{"formula": "Li2Na3O5Sb", "sg": "Cm, monoclinic", "xc": "N12", "ΔE_mix vs. C2/m Li5SbO5 and C2/m Na5SbO5 [meV atom⁻¹]": 34.87}